Calculated properties

vdW-DF gives Ru4Ni2Al3Ga3 [I4/mmm] (remark: doubtful: it includes the strain energy of another functional's geometry) an energy of mixing ΔE_mix (reference states: Ru2NiAl3 and Ru2NiGa3, both in space group P4/mmm) of 2.422 meV per atom.